| Compound | Space group | System | Functional | Remark | Result |
|---|---|---|---|---|---|
| ordered Ge$_{0.5}$Si$_{0.5}$HfSb | P-4m2 | - | PET-OMat-S (machine-learned potential) | - | G$_{VRH}$ 62.22 GPa; Young's modulus E in the Hill approximation 155.0 GPa; single-crystal elastic constant C11 153.3 GPa; single-crystal elastic constant C12 82.80 GPa; single-crystal elastic constant C13 64.64 GPa; single-crystal elastic constant C33 184.4 GPa |
| Cs$_2$BrClF$_4$ | P2/m | - | DFT (r2SCAN) | - | mean clamped-ion dielectric constant 2.225; static refractive index n(0) averaged over directions 1.492 |
| GaAgP$_2$S$_6$ | C2 | - | optB88-vdW | - | cell volume per atom 21.1 A^3/atom |
| MgZr3 | I4/mmm | +1.5% biaxial strain in the (001) plane | BEEF-vdW | doubtful | average band velocity magnitude at E$_F$ 2.268 10⁵ m/s |
| Mg$_2$Ga intermetallic | P4/nmm | - | DFT (r2SCAN) | - | c-axis resistivity–mean free path product 22.61 10⁻¹⁶ Ω m² |
| Mg$_2$SrP$_2$O$_8$ | R-3 | - | MGGAC | - | average electron effective mass 0.44 m_0 |
| Al4BSb5 | Imm2 | - | DFT-PBEsol | - | cell volume per atom 26.6 A^3/atom |
| barium osmium oxide (Ba$_2$OsO$_6$) | P-3m1 | - | r2SCAN+D3(BJ) | - | ΔH$_f$ -2.16 eV atom⁻¹ |
| potassium copper chloride (KCuCl$_2$) | I-42d | (001) in-plane biaxial strain of +0.75% | CHGNet 0.3.0 (machine-learned potential) | - | cell volume per atom 24.9 A^3/atom |
| ordered Ga$_{0.5}$Al$_{0.5}$BN$_2$ | Cm | - | DFT (r2SCAN) | - | cell volume per atom 8.2 A^3/atom |
| ordered Sn$_{0.25}$Ge$_{0.125}$Si$_{0.625}$ | Cmm2 | - | DFT-PBEsol | doubtful: the gap is so narrow that the bands may be crossed or inverted | calculated energy gap 0.14 eV |
| Nd6IrO12 | R-3 | - | hybrid DFT (HSE06) | doubtful | highest spin moment of any atom 2.787 μB |
| sodium silver iodide (Na$_4$AgI$_5$) | Immm | - | hybrid DFT (HSE06) | - | lowest zone-centre optic mode frequency (negative when imaginary) -26.44 cm^-1 |
| barium lithium nitride (BaLiN) | I4mm | - | DFT-PBEsol | - | calculated energy gap 0.76 eV |
| BaScPdCd intermetallic | R3m | - | hybrid DFT (HSE06) | - | ΔH$_f$ -0.43 eV atom⁻¹ |
| Hf2SSe2Te | P3m1 | - | rev-vdW-DF2 | - | ΔH$_f$ -1.39 eV atom⁻¹ |